First-principles data

crystal & space group & functional & CIELAB lightness & CIELAB a* & b* coordinate in CIELAB colour space & CIELAB chroma \\
\hline
monoclinic Ca4 In5 Sn2 & P2/m, No. 10 & DFT-r2SCAN & 85 & 0.00 & 3 & 3 \\